Simulation summary

We ran CCSD(T)-corrected RPA+rSE//r2SCAN+rVV10 on H2O on alpha-cristobalite SiO2(101) bearing 4.9 surface NH2 groups per nm² (undissociated, 0.61 molecules/nm²) (remark: not checked against measurements; the surface is metastable, as it has a lower form) and found that its adsorption energy (negative if bound) is -0.49 eV.

When the aqueous cleavage of the Y-O bond of Y(OH)2(H2O)-OY(OH)2(H2O) (a cluster model of Y2O3) by H3PO4 (3 further explicit waters, etchant at 1 mol/L, a path on which the metal first binds the new group) is calculated with ωB97M-V/C-PCM//B3LYP-D4 (remark: this method missed its lab check; includes the metal's uptake of water; the metal may hold too few waters; forms with a further bridge, which can be much lower, were left out), the Gibbs energy of the reactant complex relative to the separated reactants (25 °C) is -116.3 kJ/mol, the Gibbs energy of the first intermediate relative to the separated reactants (with the bond whole and a new group other than water on the metal, 25 °C) is -164.5 kJ/mol, the Gibbs energy of the second intermediate relative to the separated reactants (with the bond whole and a new group other than water on the metal, 25 °C) is -163.5 kJ/mol, the Gibbs energy of the third transition state relative to the separated reactants (Y-O forms, 25 °C) is -142.1 kJ/mol, the Gibbs energy of the third intermediate relative to the separated reactants (with the bond whole and a new group other than water on the metal, 25 °C) is -152.8 kJ/mol and the Gibbs energy of the fourth transition state relative to the separated reactants (H transfer, 25 °C) is -139.4 kJ/mol.

We ran ωB97M(2)//PBE0-D3(BJ) on the gas-phase reaction Cu(NEtMe) → CuH + MeN=CHMe (remark: not checked against measurements) and found that its reaction enthalpy at 298 K is 56.6 kJ/mol.

When V_O in a-InGaZnO4 (cooling rate 270 K/ps) (168-atom supercell, sample 5) is calculated with HSE06 (relaxed in HSE06) + transition-state theory with r2SCAN prefactors (remark: a learned potential made the glass; not checked against measurements; corrected for the glass's own relaxation; a lower path may be missing), the log10 of the defect's diffusivity in cm²/s (charge +2, at 100 °C) is -15.8, the log10 of the defect's diffusivity in cm²/s (charge +2, at 200 °C) is -13.0, the log10 of the defect's diffusivity in cm²/s (charge +2, at 300 °C) is -11.3 and the log10 of the defect's diffusivity in cm²/s (charge +2, at 400 °C) is -10.0.